DFT results

When a neutral Ta vacancy (5-fold site) in Ta₂VC₂Si (space group I4mm, no. 107) (30-atom host supercell) is calculated with HSE06, the DOS near EF (about ±0.4 eV) is 0.227 states/eV per atom.
When a Ta-on-Nb substitution in A15 Nb₃Rh (1 out of 24) is calculated with LDA, the DOS near EF (about ±0.4 eV) is 0.924 states/eV per atom.
When Sc substituting for Zr in Zr3PtNiAuZn3 (space group P3) (1 in 9) is calculated with HSE06, the DOS near EF (about ±0.4 eV) is 0.491 states/eV per atom.
When a neutral N-on-Ni antisite in W₃Ni₂N (space group P4₁32, no. 213) (24-atom host supercell) is calculated with r2SCAN, the DOS near EF (about ±0.4 eV) is 0.547 states/eV per atom.
When a vanadium-on-Mo substitution in Ta₃MoAsP₃ (space group Amm2, no. 38) (x_V = 25%) is calculated with TASK, the DOS near EF (about ±0.4 eV) is 0.291 states/eV per atom.
We ran AM05 on a S-on-O substitution in modified-fluorite RuO₂ (1 out of 32) and found that its DOS near EF (about ±0.4 eV) is 0.569 states/eV per atom.
We ran HISS on a neutral Pt vacancy (next to 4 Pt, 4 Ta and 4 Zn) in TaPt₄Zn₃ (space group P4/mmm, no. 123) (32-atom host supercell) and found that its DOS near EF (about ±0.4 eV) is 0.272 states/eV per atom.
We ran PBEsol on YbNi₄P₂ (space group P4₂/mnm, no. 136) and found that its DOS near EF (about ±0.4 eV) is 1.795 states/eV per atom.